Relaxed structures from a DFT study of an O vacancy near the interface of Al2O3/SiO2 on Si(001)

They can include metastable forms and reference structures, such as a clean host or a free molecule. Learned potentials proposed many of the starting structures, and made any amorphous part.

A periodic cell (Al84H8O237Si236, charge +2), relaxed in HSE06:
565
Lattice="10.8885 10.8885 0 -10.8885 10.8885 0 -0.3053 0.1939 35.7492" pbc="T T T"
O 5.493 10.914 -0.002
Si -3.8 7.041 0.076
Si 1.036 6.572 0.269
Si 1.152 17.382 0.309
Si -3.823 17.918 0.269
Si -1.649 9.332 0.4
Si -6.608 9.984 0.442
Si -4.236 11.996 0.409
Si -1.097 4.299 0.504
Si 6.582 12.023 0.468
Si -1.008 15.139 0.47
Si 4.315 9.92 0.558
Si 2.036 12.665 0.609
Si -7.308 14.411 0.589
Si 3.646 14.424 0.555
Si -8.961 12.699 0.71
Si -1.697 20.02 0.857
Si -5.451 8.164 1.453
Si 2.68 5.441 1.601
Si -2.731 5.525 1.63
Si 5.465 8.16 1.612
Si -2.678 16.335 1.642
Si -0.009 8.187 1.655
Si -5.426 13.576 1.719
Si 0.165 13.58 1.734
Si 2.731 16.27 1.668
Si 0.098 2.767 1.795
Si -2.739 10.853 1.782
Si 8.164 10.947 1.819
Si 5.448 13.589 1.798
Si 0.143 18.981 1.76
Si -8.015 11.011 1.994
Si 2.862 10.999 2.012
Si -6.756 6.816 2.921
Si -4.044 4.137 3.02
Si 4.092 6.786 2.96
Si -4.131 9.464 3.039
Si -1.294 12.236 3.027
Si -4.054 14.987 3.011
Si -1.276 1.39 3.103
Si 1.395 4.171 3.149
Si -1.361 6.842 3.065
Si 1.372 9.526 3.061
Si 6.806 9.468 3.108
Si -9.46 9.552 3.115
Si 1.411 14.981 3.147
Si -1.356 17.671 3.104
Si -6.645 12.317 3.3
Si 4.218 12.306 3.332
Si -2.68 2.764 4.408
Si -5.421 5.484 4.377
Si -8.087 8.139 4.397
Si -2.724 8.183 4.424
Si 2.762 8.151 4.382
Si 0.025 10.891 4.431
Si -2.666 13.618 4.372
Si -5.422 16.348 4.374
Si -0.009 5.488 4.462
Si -5.358 10.835 4.519
Si -10.846 10.896 4.464
Si -8.108 13.696 4.5
Si 2.778 13.675 4.548
Si 0.027 16.321 4.475
Si -2.688 19.051 4.467
Si 5.544 10.86 4.552
Si -1.335 4.097 5.814
Si -4.064 6.816 5.779
Si 1.397 6.826 5.783
Si -6.767 9.504 5.821
Si -1.349 9.544 5.784
Si 4.113 9.493 5.808
Si -3.982 12.246 5.786
Si -9.478 12.283 5.801
Si 1.387 12.257 5.803
Si 6.908 12.271 5.818
Si -6.746 15.032 5.827
Si -1.347 14.956 5.806
Si 4.146 15.045 5.831
Si -4.072 17.687 5.783
Si 1.418 17.697 5.779
Si -1.324 20.429 5.811
Si 0.034 8.187 7.128
Si -8.131 10.898 7.145
Si 2.756 10.893 7.143
Si -5.374 13.614 7.117
Si 5.509 13.631 7.137
Si -2.701 16.34 7.146
Si 0.054 19.059 7.135
Si 0.045 2.738 7.173
Si -2.705 5.466 7.151
Si 2.754 5.483 7.17
Si -5.402 8.157 7.183
Si 5.48 8.153 7.177
Si -2.661 10.905 7.18
Si 8.232 10.907 7.188
Si 0.04 13.614 7.177
Si 2.761 16.366 7.185
Si -1.294 1.364 8.539
Si -4.057 4.111 8.507
Si 1.408 4.11 8.536
Si -6.783 6.829 8.549
Si -1.316 6.824 8.498
Si 4.1 6.824 8.543
Si -9.483 9.528 8.496
Si -4.031 9.534 8.528
Si 1.4 9.527 8.493
Si 6.854 9.533 8.524
Si -1.303 12.246 8.54
Si -6.746 12.264 8.477
Si 4.135 12.266 8.478
Si -4.061 14.987 8.497
Si 1.404 14.99 8.538
Si -1.314 17.703 8.494
Si -2.672 2.764 9.829
Si -2.676 13.65 9.83
Si -5.438 5.445 9.88
Si 0.043 5.493 9.891
Si -8.146 8.19 9.898
Si -2.65 8.176 9.891
Si 2.739 8.188 9.893
Si -10.827 10.857 9.871
Si -5.437 10.878 9.857
Si 0.06 10.857 9.872
Si 5.45 10.881 9.855
Si -8.076 13.634 9.861
Si 2.808 13.63 9.867
Si -5.438 16.329 9.871
Si 0.043 16.376 9.893
Si -2.65 19.062 9.883
Si -4.065 12.289 11.121
Si 6.824 12.291 11.119
Si -1.33 4.116 11.209
Si -4.063 6.81 11.194
Si -9.42 12.214 11.153
Si 1.465 12.21 11.159
Si -1.333 15.002 11.209
Si -4.063 17.695 11.185
Si 1.393 6.856 11.294
Si -6.791 9.525 11.266
Si -1.25 9.489 11.284
Si 4.096 9.524 11.261
Si -6.784 15.017 11.295
Si 4.103 15.017 11.297
Si 1.393 17.744 11.295
Si -1.253 20.378 11.278
Si 0.129 2.724 12.421
Si -2.678 10.954 12.42
Si 8.211 10.955 12.417
Si 0.125 13.611 12.423
Si -2.735 5.464 12.565
Si -5.419 8.128 12.586
Si 5.471 8.129 12.579
Si -8.155 10.886 12.629
Si 2.732 10.879 12.632
Si -5.368 13.614 12.55
Si 5.521 13.616 12.552
Si -2.734 16.356 12.563
Si 2.726 5.511 12.692
Si 2.724 16.397 12.695
Si 0.091 8.156 12.786
Si 0.086 19.047 12.782
Si -1.277 1.418 13.704
Si -4.028 9.61 13.745
Si 6.862 9.611 13.742
Si -1.276 12.303 13.707
Si 1.292 4.073 13.935
Si -6.764 12.291 13.877
Si 4.123 12.288 13.872
Si 1.287 14.959 13.936
Si -4.019 4.055 13.96
Si -1.391 6.709 14.026
Si -4.017 14.943 13.951
Si -1.393 17.603 14.028
Si -6.728 6.818 14.103
Si 4.164 6.821 14.098
Si -9.428 9.601 14.189
Si 1.466 9.593 14.2
Si -2.222 3.038 15.083
Si -2.517 8.489 15.094
Si -5.477 10.803 15.113
Si 5.414 10.807 15.11
Si -2.222 13.928 15.08
Si -2.515 19.387 15.099
Si -0.551 4.837 15.216
Si -0.329 10.799 15.232
Si 10.562 10.809 15.232
Si -7.961 13.833 15.172
Si 2.92 13.824 15.169
Si -0.554 15.728 15.216
Si -5.631 15.979 15.316
Si 5.25 15.974 15.329
O -1.288 9.498 15.384
O -1.288 20.398 15.391
Si -7.68 8.531 15.454
Si 3.222 8.527 15.467
O -6.499 9.628 15.608
O 4.394 9.634 15.611
O -6.854 14.947 15.597
O 4.024 14.941 15.588
H -4.826 11.411 16.299
H 6.07 11.418 16.291
O -2.605 13.096 16.461
O 8.286 13.093 16.464
H -0.161 5.147 16.62
O -3.203 8.33 16.58
O 7.689 8.344 16.587
O 2.34 13.241 16.58
O -8.55 13.252 16.579
H -0.163 16.037 16.619
O -0.453 0.649 16.699
O -0.465 11.518 16.701
O -5.09 5.344 16.835
O -5.062 16.259 16.811
O 3 8.148 17.068
O -7.928 8.159 17.051
Si -1.714 12.208 17.496
Si 9.183 12.212 17.501
Si -2.831 7.817 18.038
Si -2.815 18.722 18.043
O -3.031 6.238 18.072
O -3.005 17.14 18.071
O -7.031 10.406 18.245
Si -8.316 13.273 18.164
Si 2.603 13.262 18.161
Si -4.406 5.406 18.279
O 3.886 10.396 18.263
O -2.594 11.171 18.349
Si -4.385 16.309 18.258
Si -7.613 8.908 18.447
O 8.324 11.158 18.353
O -1.094 2.427 18.516
Si 3.301 8.9 18.467
O 4.176 12.894 18.523
O -1.07 13.304 18.497
O -1.331 8.058 18.597
O -6.748 12.904 18.552
O -1.317 18.977 18.601
O 2.285 3.839 18.843
O 2.332 14.714 18.849
O -9.268 12.184 18.873
O 1.659 12.175 18.887
O -3.963 14.903 18.935
O -3.968 4.011 18.971
O -3.829 8.636 19.152
O 7.085 8.646 19.17
O 1.863 9.041 19.226
O -9.039 9.059 19.227
Si -6.563 11.499 19.32
Si 4.367 11.504 19.317
O -5.253 6.139 19.397
O 5.65 6.155 19.371
O -6.687 8.286 19.573
O 4.217 8.293 19.612
Al -3.305 10.358 19.684
Al 7.62 10.362 19.7
O -5.062 11.127 19.912
O 5.872 11.142 19.903
Si -0.941 13.596 20.05
Si -0.969 2.714 20.07
Al -5.164 7.7 20.068
Al 5.751 7.7 20.073
Si -1.225 8.026 20.221
Si -1.205 18.92 20.224
O 0.063 3.915 20.28
Si 1.676 4.043 20.332
O 0.105 14.785 20.262
Si 1.717 14.919 20.335
Si -3.821 14.682 20.527
Si -3.838 3.809 20.567
O -1.751 9.546 20.58
O 9.189 9.554 20.623
Al -9.364 11.926 20.565
Al 1.559 11.936 20.581
O -7.417 11.6 20.748
O -2.355 13.978 20.721
O -0.355 1.339 20.825
O -2.377 3.084 20.763
O 0.241 7.945 20.848
Si 1.55 8.82 20.762
O 3.537 11.627 20.754
O -0.343 12.218 20.813
O 0.264 18.772 20.832
Si 1.549 19.684 20.76
O 2.078 5.441 20.934
O -1.959 6.798 20.875
O 2.124 16.319 20.928
O -1.97 17.704 20.861
O -4.982 13.705 21.023
O 5.884 13.714 21.053
O 2.123 2.684 21.232
O -3.091 11.35 21.311
O 7.815 11.336 21.33
O 2.156 13.567 21.255
Al -4.644 12.08 21.423
Al 6.271 12.087 21.423
O -9.534 10.287 21.483
O 1.429 10.31 21.488
O -3.746 5.06 21.622
Al -1.396 10.953 21.607
O -3.742 15.946 21.572
Al 9.512 10.971 21.66
O -4.858 7.881 21.784
O 6.086 7.852 21.793
O 2.476 8.179 21.949
O 2.491 19.062 21.94
Al 2.781 6.417 22.137
Al -2.109 16.527 22.111
Al -2.104 5.646 22.152
Al -7.359 12.827 22.218
Al 3.598 12.827 22.225
Al 2.8 17.29 22.151
O 4.402 5.873 22.429
O 4.418 16.756 22.496
O -5.76 12.06 22.784
O 5.201 12.052 22.813
O -1.049 15.423 22.839
O -1.028 4.581 22.921
Al -4.691 16.898 22.908
Al -4.67 6.027 22.988
Al -8.587 9.947 23.055
Al 2.376 9.895 23.064
Al -5.378 8.62 23.243
O -0.784 10.756 23.174
Al 5.593 8.612 23.257
O 10.048 10.873 23.266
O -8.309 11.73 23.379
O 2.682 11.689 23.409
O -2.843 6.488 23.528
O -6.892 9.545 23.529
O 4.083 9.523 23.461
O -7.565 14.075 23.526
O 3.377 14.059 23.543
O -2.838 17.369 23.499
O 2.312 5.862 23.77
O 2.273 16.713 23.755
Al 3.956 4.814 23.855
O -5.091 15.457 23.917
Al 3.976 15.69 23.914
O 5.825 15.5 24.025
O -4.531 9.987 24.054
Al -5.997 11.005 24.15
Al 4.892 10.981 24.145
O 6.373 9.954 24.178
O 0.543 13.336 24.151
O 0.494 2.492 24.295
O 5.783 7.241 24.285
O -5.122 7.293 24.319
Al -0.613 11.982 24.347
Al -0.789 14.559 24.265
Al -0.781 3.786 24.393
O -0.169 18.463 24.415
Al -0.69 1.168 24.488
O -0.125 7.544 24.501
Al -8.687 13.103 24.516
Al 2.239 13.075 24.503
O -9.267 9.482 24.631
O 1.75 9.391 24.663
O -1.897 13.109 24.708
Al -1.899 18.205 24.68
O -1.932 2.37 24.829
Al -1.875 7.222 24.768
Al 0.967 17.167 24.784
Al 1.061 6.302 24.878
O -2.048 8.958 25
O -2.051 19.92 25.052
Al -0.114 9.268 25.207
Al -0.151 20.187 25.263
O -0.111 15.8 25.352
O -0.043 5 25.459
Al -3.59 9.581 25.492
Al 7.339 9.697 25.624
O -0.037 11.038 25.634
Al -5.008 15.057 25.608
O 4.095 4.747 25.652
Al -7.785 9.418 25.674
O -6.75 10.959 25.743
O 4.068 15.665 25.714
O -0.205 0.18 25.806
Al 3.184 9.422 25.772
O 4.211 10.968 25.773
Al 5.926 15.272 25.753
O -7.195 7.784 25.917
O -5.149 13.184 25.885
O -3.241 14.741 25.855
Al 5.494 7.144 25.997
Al -5.55 7.219 26.034
Al -3.266 12.939 25.991
O -3.184 4.166 26.081
O 3.912 7.85 26.053
Al 7.644 13.268 26.086
O 5.778 13.403 26.095
O -3.216 11.097 26.225
O -8.245 13.088 26.228
O 2.681 13.079 26.216
O 7.532 11.27 26.353
O -1.977 17.621 26.4
O -2.037 6.823 26.508
O 1.387 17.454 26.481
O 1.591 6.557 26.556
O -4.705 8.698 26.619
O -4.526 16.618 26.642
O -4.654 5.887 26.788
O 6.592 8.447 26.753
Al -6.588 12.609 26.804
Al -2.812 16.109 26.787
Al 4.333 12.667 26.89
O -0.168 9.168 27.052
Al 0.236 16.148 27.095
O -0.199 19.882 27.076
Al 3.335 4.693 27.212
Al 0.303 5.372 27.235
Al -2.89 5.457 27.281
O -8.453 9.233 27.317
Al 3.304 15.603 27.265
O 2.579 9.227 27.444
Al 0.126 11.057 27.382
O -0.068 13.004 27.412
Al -10.829 11.038 27.541
O 1.603 15.135 27.537
Al 2.53 18.355 27.507
O 1.654 4.217 27.57
Al 2.721 7.44 27.618
Al -1.307 8.009 27.715
O -1.466 15.318 27.722
Al -1.146 18.591 27.721
O -2.884 12.823 27.774
O 8.087 13.221 27.821
Al 1.627 13.353 27.839
Al 1.627 2.419 27.915
O -1.213 4.562 27.903
O -6.664 14.221 27.948
O -0.119 2.071 27.971
O 3.971 6.154 27.998
Al -2.812 10.972 27.983
O -9.176 11.473 28.04
Al 7.885 11.527 28.046
O 3.804 17.137 27.971
O 1.685 11.539 28.081
O 3.994 14.19 28.108
O -2.73 9.024 28.168
Al -1.446 13.604 28.263
O -0.278 6.721 28.443
Al -4.542 8.846 28.411
O -6.581 11.637 28.409
O -0.315 17.228 28.435
Al 6.584 8.073 28.512
Al -7.905 10.371 28.497
O 9.412 10.723 28.489
O 4.337 11.584 28.474
Al 2.929 10.482 28.56
Al -1.451 2.954 28.733
O -1.148 11.073 28.697
O -6.341 9.119 28.892
O -2.505 19.066 28.89
O 5.123 8.899 28.978
O -4.257 10.751 28.96
O -2.81 5.979 29.217
O 6.759 11.285 29.25
O -4.905 7.274 29.406
O 2.226 18.237 29.41
O 6.13 6.598 29.511
O 2.408 7.191 29.457
Al -0.986 5.495 29.633
Al -1.001 15.936 29.594
O 2.329 2.748 29.694
Al -6.848 6.826 29.675
Si -5.449 11.613 29.683
O 1.977 13.761 29.723
Al -6.79 14.159 29.714
Al 4.19 6.579 29.771
Si 5.367 11.717 29.869
O -1.281 14.116 29.904
Al 3.765 14.247 29.909
Si 9.672 10.964 30.119
O -2.554 16.385 30.127
O -1.636 3.957 30.248
O 0.869 4.885 30.248
O 3.004 9.762 30.155
O 9.104 12.447 30.223
O -5.473 13.119 30.185
O -8.119 10.001 30.253
Si -0.847 10.756 30.319
Si -3.789 6.606 30.388
O -10.574 10.777 30.368
O 5 13.156 30.442
O 3.987 16.034 30.427
O -1.091 9.175 30.475
Si 4.539 9.171 30.485
Si -6.645 9.319 30.531
O 0.55 15.903 30.527
Si -1.975 19.175 30.542
O 4.12 4.917 30.555
O 0.69 11.002 30.585
O -0.58 18.444 30.618
Al 1.3 6.711 30.784
Si -3.757 17.144 30.799
Al 1.125 17.882 30.793
Si 1.427 3.477 30.92
O 8.866 9.846 30.931
O -5.77 10.611 30.941
O -0.575 6.692 30.993
O 5.172 10.555 31.012
O -1.838 11.67 31.132
Si 1.202 14.448 31.056
O -2.997 7.74 31.223
O 4.478 7.749 31.164
O -6.627 7.891 31.171
O -3.219 18.579 31.348
Al -1.42 2.751 31.483
Si -1.44 7.987 31.494
Al 1.834 10.08 31.452
Al -9.387 10.206 31.452
Al -1.468 13.326 31.52
O 0.288 2.625 31.598
O -4.337 5.705 31.618
O 1.246 8.45 31.939
O 2.634 14.636 31.888
O 2.612 3.606 32.05
O 0.196 13.64 31.96
Si 3.297 16.132 31.98
O 2.149 17.19 32.04
Si 3.367 5.028 32.106
O 2.313 6.181 32.076
O -4.375 16.441 32.073
O 1.172 19.475 32.118
O -2.697 13.828 32.596
O 2.648 10.945 32.678
O -8.778 11.178 32.698
O -2.462 2.48 32.766
O -1.059 8.209 33.044
O 4.434 16.296 33.081
Si -4.845 5.536 33.185
O 4.373 5.21 33.325
Si 0.515 8.429 33.436
H -0.85 18.746 33.467
Si -4.947 16.354 33.578
Si 0.519 19.259 33.623
O 6.606 15.029 33.704
O 0.679 9.932 33.981
Si 7.731 13.935 34.065
Si -3.14 13.985 34.105
Si 2.065 10.791 34.15
Si -9.121 10.88 34.222
O -4.495 6.656 34.315
O -4.318 15.084 34.301
O 0.464 20.754 34.269
O 6.21 6.736 34.549
O 1.067 7.382 34.521
O 1.318 18.28 34.656
O -3.746 12.661 34.814
O -7.905 10.028 34.9
O 1.664 12.185 34.852
O 6.997 12.757 34.879
O -1.863 14.516 34.941
H -7.329 14.761 34.9
H 3.711 14.878 34.894
O -2.021 3.732 34.971
O 3.053 9.83 35.019
H -1.418 10.263 34.992
O -9.534 12.24 34.971
O -3.004 8.401 35.551
O -0.299 16.491 35.647
O -0.346 5.591 35.664
O -5.699 11.143 35.67
O -2.959 19.275 35.707
